Calculated properties

Compound, System, Method, Remark, Result
"In-Ga-Zn oxide (amorphous, 1:3:2 metal atomic ratio)", "Ga atom (bonded to 4 O at 1.83 to 1.88 Å), quenched, defect-free, sample ID 6", HSE06 on r2SCAN geometries, such values missed their lab check; a learned potential made the glass, C_Q(⁷¹Ga) -18.4 MHz
amorphous Ga-Zn-O with Ga:Zn = 5:1, "Ga atom (bonded to 5 O; 3.99 Å from the defect) at an O vacancy holding one H (charge -1; as H on metal; the missing O was bonded to 2 Ga and 1 Zn; nearest metals Ga at 1.6 Å, Ga at 1.6 Å, Zn at 2.3 Å, Ga at 2.9 Å and Ga at 3.1 Å)", r²SCAN, such values missed their lab check; a learned potential made the glass; metals trap two of the electrons, C_Q(⁷¹Ga) -8.9 MHz; quadrupolar asymmetry parameter η_Q 0.62
amorphous Ga-Zn oxide (Ga:Zn = 2:1), "Ga atom (bonded to 4 O; 3.29 Å from the defect) at an O vacancy holding two H (charge +2; as one H on metal and a hydroxyl; the missing O was bonded to 2 Ga and 1 Zn; nearest metals Zn at 1.7 Å, Ga at 1.8 Å, Ga at 3.1 Å, Ga at 3.3 Å and Ga at 3.3 Å)", LAK on r2SCAN geometries, such values missed their lab check; a learned potential made the glass; includes a lasting rearrangement of the glass, C_Q(⁷¹Ga) 19.6 MHz
"In-Ga-Zn oxide (amorphous, 1:4:1 metal atomic ratio)", "Ga atom (bonded to 4 O at 1.81 to 1.89 Å), quenched, defect-free, sample ID 4", HSE06 on r2SCAN geometries, such values missed their lab check; a learned potential made the glass, C_Q(⁷¹Ga) 18.8 MHz